Simulation summary

Compound, Symmetry, Case, Method, Remark, Result, measured
zinc blende Sn0.5Ge0.5, -, "aluminum substitutional on tin, 1 in 16", PET-OMat-S (machine-learned potential), -, substitution energy -0.01 eV, -
ordered Si0.5Ge0.5C(100) slab, "P-4m2, #115", "7.9 Å film, hydrogen-capped", HSE06@PBE, -, "theoretical direct gap E_g,dir 3.173 eV", -
Nb3W2Mo, P3m1, "(11-20) surface, 4.6 Å film", PBE, -, work function Φ 4.40 eV, -
TiSn2S4Se2, "P-3m1, #164", "neutral titanium vacancy, 36-atom cell, from the pure elements", LDA, doubtful: it includes the strain energy of another functional's geometry, E_f 6.92 eV, -
In3GaTe2Se2, C2, "(100) surface, 8.2 Å film", LDA, "doubtful: the cells may differ in a second way, such as a distortion that only some of them made, so their differences needn't come from the stated change", IP 5.09 eV, -
AgCuAl(11-20) slab, "P3m1, #156", 7.0 Å film, PBEsol, -, γ_surf 1.21 J/m2, -
rutile-type SiO2(100) slab, -, 8.4 Å film, PBEsol, -, γ_surf 1.29 J/m2, SiO2 (phase not stated): mean surface energy 0.287 J/m²
calcite-type CdCO3, -, -, GLLB-SC, -, directional harmonic mean hole mass ⟨1/m_h*⟩⁻¹ 1.653 m_0, -
Nb4VSe8, "P63/mmc, #194", "phosphorus substitutional on selenium (3-fold site), 1 in 16", PBEsol, -, substitution energy 1.28 eV, -
CsRb3Li2In2Cl12, R3m, -, vdW-DF, -, electron effective mass 0.79 m_0, -
IrRh(110) slab, "Pmmm, #47", 8.9 Å film, PBE, -, mean nearest-neighbour (NN) spacing 2.690 Å; film thickness (nucleus to nucleus) 6.596 Å; min. internuclear distance 2.685 Å, -
diamond cubic Si(111) slab, -, "15.7 Å film, hydrogen-capped", HSE06@PBE, -, "theoretical direct gap E_g,dir 2.390 eV", "bulk Si (diamond, Fd-3m): smallest direct gap 3.45 eV (single crystal, onset of direct transitions)"
SrSi2, "P-3m1, #164", -, PBE, -, density of electronic states g(E) within roughly 0.4 eV on either side of the Fermi level 0.254 states/eV per atom, -
ordered YCI0.5Br0.5, "Cm, #8", "2D slab, 2 layers", LDA, doubtful, work function Φ 4.62 eV, -
Bi2O2Se(101) slab, "I4/mmm, #139", 7.4 Å film, PBEsol, -, "theoretical direct gap E_g,dir 1.805 eV", -
As2Se3, "P21/c, #14", "2D slab, 2 layers", PBE+D3(BJ), -, directional harmonic mean hole mass ⟨1/m_h*⟩⁻¹ 0.379 m_0, -